{"compound": "BiSbSTe2", "system": "sheet", "method": "PBEsol", "EA [eV]": 4.4}